Calculated properties

When a Si vacancy near the interface of SiO2 on Si0.75Ge0.25(110) strained to Si (8.5 Å into the Si0.75Ge0.25 from interface 2, at a site bonded to 1 Ge + 3 Si, Fermi level at the VBM of Si0.75Ge0.25, against Si) is calculated with DFT (r2SCAN) (remark: one site in one model; not checked against measurements), the formation energy (q = -1) is 3.81 eV.
When the complex formed by Ge replacing Zr and Si replacing Zr in baddeleyite (zirconia) (charge -1, spin 1/2, about C1 symmetry, nucleus: O with 1 Ge at 1.87 Å and 2 Zr at 2.09 to 2.13 Å, 1.87 Å from the atom with the most spin) is calculated with hybrid DFT (HSE06) (remark: this charge is never the stable one), the ¹⁷O A-tensor eigenvalue of smallest magnitude is -8.86 MHz, the ¹⁷O principal hyperfine coupling constant (middle by magnitude) is -9.13 MHz, the ¹⁷O principal hyperfine coupling constant (largest in magnitude) is -38.3 MHz and the core spin-polarisation contribution to A<sub>iso</sub>(¹⁷O) is 7.67 MHz.
We ran HSE06 on r²SCAN geometries on an excess Ni atom in non-crystalline HfSiO<sub>4</sub> (charge state +1, E<sub>F</sub> at midgap, averaged over the lowest-energy site of each cell) (remark: not checked against measurements; a learned potential made the glass) and found that its solution energy relative to a free Ni atom is -3.28 eV.
We ran HSE06-D3(BJ)//r²SCAN+rVV10 on the reaction GaCl2* → GaCl* + Cl* (decomposition of an adsorbed fragment; the group's Cl moves to a surface Ge atom that is two bonds from its site, and its Ga atom bonds to a surface Si atom that is two bonds from its site) at the two atoms of one dimer (Si-GaCl2 and Si-Cl) on otherwise clean Si<sub>0.5</sub>Ge<sub>0.5</sub>(001)-(2×1) strained to the Si lattice constant (−2.0%) (A = 2.36 nm² per surface cell) (remark: r2SCAN+rVV10 missed its lab check on barriers; may be too high, as neighbouring dimers tilt alike at a saddle; one random arrangement of the alloy; other bonds change too; the saddle may be that of another motion; the surface rearranged as it relaxed) and found that its activation energy for the back reaction is 0.50 eV.
When an F atom (in C5HF6O2, which has no bond to the surface; bonded to C; one of 6 alike) of reacted hexafluoroacetylacetone (enol) (split into C5HF6O2 (with no bond to the surface) and H (on O)) on GaN(0001), with OH on three in four of the top Ga atoms and H2O on the rest (coverage 0.95 per nm²) is calculated with PBEsol ΔSCF on r²SCAN+rVV10 geometries (remark: not checked against measurements; the slab has an unscreened polarization field; the surface is metastable, as it has a lower form; other products may be lower), the ΔE<sub>B</sub>(F 1s) vs. F bonded to C in gas-phase Hhfac, mean of 6 alike atoms is -1.61 eV.
We ran HISS on the complex formed by Ge replacing Si and P replacing Si in beta-silicon nitride (net spin moment: 1 μB for charge 0, 0 μB for charge -1, metastable defect configuration for charge 0) (remark: one charge is never the lowest (negative U); it has rearranged away from the named sites; such values missed their lab check) and found that its optical ionization energy (vertical) for electron detrapping from charge -1 is 5.27 eV and its vertical emission energy for radiative hole capture at charge state -1 is 1.35 eV.
When an ordered monolayer of the carboxylic acid C7H6O2 (R-COOH → RCOO* + H*, R = phenyl, H* on a surface anion) on bare tetragonal SrTiO3(001), SrO-ended is calculated with optB88-vdW on rev-vdW-DF2 geometries (remark: this kind of calculation missed its lab check), the most favourable monolayer density in terms of energy per molecule (of 2.2, 3.3 and 4.95) is 2.20 molecules/nm².
When the pre-reaction complex of the gas-phase protolysis Ti(NH<sub>2</sub>)Br<sub>3</sub> + NH<sub>3</sub> → Ti(NH<sub>2</sub>)<sub>2</sub>Br<sub>2</sub> + HBr (calculated as a singlet) is calculated with r²SCAN-D4//ωB97X-D3(BJ) (remark: not checked against measurements), the ΔH(298 K) relative to separated reactants is -64.0 kJ/mol.